Calculated properties

| compound | space group | theory | result |
|---|---|---|---|
| BaPdAgSn2 | P4/nmm | r²SCAN | mean Bader effective charge Q$_B$ of Ba 1.27 e; mean Bader effective charge Q$_B$ of Pd -0.90 e; mean Bader effective charge Q$_B$ of Ag -0.43 e; mean Bader effective charge Q$_B$ of Sn 0.03 e |
| FeON | I4/mmm | r²SCAN | mean Bader effective charge Q$_B$ of Fe 1.61 e; mean Bader effective charge Q$_B$ of O -1.30 e; mean Bader effective charge Q$_B$ of N -0.31 e |
| PdF$_4$ | Fdd2 | r²SCAN | mean Bader effective charge Q$_B$ of Pd 1.90 e; mean Bader effective charge Q$_B$ of F -0.47 e |
| ZrMnNi$_6$ | P4/mmm | r²SCAN | mean Bader effective charge Q$_B$ of Zr 1.57 e; mean Bader effective charge Q$_B$ of Mn 0.69 e; mean Bader effective charge Q$_B$ of Ni -0.38 e |
| Zr$_2$RhZn | P4/mmm | r²SCAN | mean Bader effective charge Q$_B$ of Zr 1.40 e; mean Bader effective charge Q$_B$ of Rh -1.85 e; mean Bader effective charge Q$_B$ of Zn -0.95 e |
| Lu$_2$Ge$_2$O$_7$ | P-1 | r²SCAN | mean Bader effective charge Q$_B$ of Lu 2.28 e; mean Bader effective charge Q$_B$ of Ge 2.46 e; mean Bader effective charge Q$_B$ of O -1.35 e |
| Sr3PuN4 | Fmm2 | r²SCAN | mean Bader effective charge Q$_B$ of Sr 1.45 e; mean Bader effective charge Q$_B$ of Pu 2.02 e; mean Bader effective charge Q$_B$ of N -1.60 e |
| Ti8TaNb2 | C2/m | r²SCAN | mean Bader effective charge Q$_B$ of Ti 0.58 e; mean Bader effective charge Q$_B$ of Ta -1.96 e; mean Bader effective charge Q$_B$ of Nb -1.35 e |
| Y3Cu | Immm | r²SCAN | mean Bader effective charge Q$_B$ of Cu -2.14 e |
| Sr$_6$MgAg$_5$ | Immm | r²SCAN | mean Bader effective charge Q$_B$ of Sr 1.26 e; mean Bader effective charge Q$_B$ of Mg -0.59 e; mean Bader effective charge Q$_B$ of Ag -1.39 e |
| TiOF2 | P4/mmm | r²SCAN | mean Bader effective charge Q$_B$ of Ti 2.47 e; mean Bader effective charge Q$_B$ of O -1.05 e; mean Bader effective charge Q$_B$ of F -0.71 e |
| La$_8$Bi$_5$Sb | I-4 | r2SCAN+rVV10 | mean Bader effective charge Q$_B$ of La 1.28 e; mean Bader effective charge Q$_B$ of Bi -1.69 e; mean Bader effective charge Q$_B$ of Sb -1.80 e |